First-principles data

compound; space group; measured; method; remark; computed band-gap energy [eV]
marcasite-type OsAs2; -; optical gap 0.9 eV (300 K, direct); an optimally tuned hybrid with spin-orbit coupling; -; 0.91
ordered Cs0.5K0.5Si; No. 195; -; DFT-HSE06; -; 1.69
Li17In21O40; P1; -; DFT-HSE06; -; 3.15
AlSi2C2N; No. 31; -; DFT-r2SCAN; -; 1.85
Sr4Cd2As2Se3; No. 164; -; DFT-HSE06; -; 1.62
HoCuO2; No. 14; -; r2SCANh; 4f levels left out; 2.57
Mg2Cd8Be10Se15S5; Pc; -; DFT-HSE06; -; 3.14
InGaO3; R-3; InGaO3 (β-Ga2O3 type, C2/m): band gap 3.3 eV (approximate); DFT-HSE06; -; 3.42
ordered Na0.5Li0.5BiTeSe; No. 166; -; HSE06 with spin-orbit coupling; -; 0.83
Ag2CdGeSe4; Pmn21; -; HSE06 with spin-orbit coupling; -; 0.93
Sc3Pd4Ge; No. 229; -; DFT-r2SCAN; -; 0.00
Ni3Zn18Si19P40; P1; -; DFT-HSE06; -; 0.61
MgNi4Zn5Ge2; Imma; -; DFT-HSE06; -; 0.00
Tl2HfO3; No. 36; -; DFT-HSE06; -; 2.88
Hf3Pd3Sb4; No. 220; -; DFT-HSE06; -; 0.97
K2Ni(CN)4; No. 14; -; DFT-HSE06; -; 5.04